Computed values

Formula  Symmetry  Theory  Remark  Electron effective mass [electron masses]
Pb2GaNbO6  I4/m  GGA-PBEsol  -  0.27
Al2 As1 O8 V1  F-43m, #216  GGA-PBEsol  -  0.42
Bi2 Cs2 Sr1 Zn1  P-4m2, #115  r²SCAN  -  0.10
Bi2 Mg1  I4122, #98  r²SCAN  -  0.07
Au2 Ba1 Te4 Ti1  I222, #23  HSE  -  0.80
Be1 C1 N2  I-4m2, #119  r2SCAN-L  -  0.78
Ag1 B1 S2  I-42d, #122  TASK  -  0.37
Se1 Sn3 Te5 Zn3  Cm, #8  r2SCAN+rVV10  doubtful: the gap is so narrow that the bands may be inverted  0.27
TaNbO2I6  Cm  rVV10  doubtful  4.12
Cd1 Mg2 S3 Se1 Zn1  Cm, #8  vdW-DF-C09  -  0.18
Al1 B1 Ga2 N4  P-42m, #111  SCAN+rVV10  -  0.28
O4 Si1 Ti1  Cmmm, #65  LDA  -  0.83